MACE-MPA-0 (machine-learned potential) predicts that CGe3Si4Sn2 (Cm) has a VRH shear modulus G of 28.68 GPa, an E_Hill of 75.38 GPa, a maximum zone-centre vibrational frequency of the computational cell of 466.1 cm⁻¹, a Poisson's ratio (Hill) of 0.314, a Vickers hardness (empirical model) of 4.330 GPa and a longitudinal wave velocity of the polycrystalline aggregate of 4.838 km s⁻¹.
DFT-LDA predicts that Pb replacing In (Pb_In) (site 2 of 5) in AlAs6In5 (P1) (1 of 20 replaced) has a computed gap between the highest occupied and lowest unoccupied levels of 0.000 eV.
SevenNet-l3i5 (machine-learned potential) predicts that the (001) Cu2Ni2Ru surface (C2/m) (film thickness 8.1 Å) has a surface energy γ of 1.82 J m⁻².
r2SCAN meta-GGA gives the (110) γ''-iron mononitride surface (film thickness 5.9 Å) (remark: doubtful) a CBM depth below vacuum of 4.95 eV.
DFT (PBE) predicts that the (100) surface of HfGeO4 (hafnium germanate) (Cmmm) (film thickness 13.1 Å) (remark: doubtful: it includes the strain energy of another functional's geometry) has a surface energy γ of 0.76 J m⁻².
DFT (PBE) predicts that B2Co3Ni (Fmm2) has a magnetization M of 0.39 Bohr magnetons per atom.
rVV10 gives a sheet of PbSnSe2Te (R3m) (3 layers) an average nearest-neighbor distance of 2.930 Å, a vertical height h between the lowest and highest atoms of 26.89 Å and an average spacing between neighboring layers of 9.829 Å.
optB88-vdW predicts that the (0001) GaRu3 surface (P6_3/mmc) (film thickness 4.3 Å) (remark: doubtful: it includes the strain energy of another functional's geometry) has a surface energy γ of 1.70 J m⁻².
r2SCAN meta-GGA gives BaHfO6SrZr (C2/c) (remark: doubtful) a directionally averaged hole effective mass (harmonic mean) of 2.005 m_e.
DFT-LDA predicts that the (110) L10 GaMn surface (film thickness 7.5 Å) has a near-Fermi-level density of states (DOS, window half-width ≈ 0.2 eV) of 0.654 states/eV per atom, an electron spin polarization in an energy window around EF of 9.27 % and a max. atomic spin moment ms of 2.514 μB.
DFT (PBE) predicts that the (11-20) BrKO3 surface (R3m) (film thickness 9.1 Å) has a CBM depth below vacuum of 2.18 eV.
DFT (PBE) predicts that spinel mercury thioindate has an average electron effective mass of 0.05 m_e.
PBE+D3(BJ) gives a free-standing 2D crystal of BiTe3Y (R3m) (2-layer) (remark: doubtful) a VBM depth below vacuum of 6.01 eV.
r2SCAN meta-GGA gives Pt2Si (P-62m) an a-axis length of 6.475 Å, a c-axis lattice parameter of 3.611 Å, a density of 15.89 g/cm^3, an average nearest-neighbor distance of 2.410 Å and a shortest interatomic distance of 2.364 Å. As measured, Pt2Si (P-62m) has a = 6.44, c = 3.573 Å (Fe2P type) and a density of 16.271 g/cm³ (β, Fe2P type, X-ray density).
DFT (PBE) gives the (001) surface of WMo2Ge4Si2 (C2/m) (12.5 Å film) (remark: doubtful: it includes the strain energy of another functional's geometry) a surface energy γ of 1.35 J m⁻².
DFT (PBE) predicts that a neutral N self-interstitial (N_i) in ordered Sc0.75Al0.25N (I4/mmm) (relative to the pure elements, supercell of 32 atoms) has a formation enthalpy of 2.82 eV.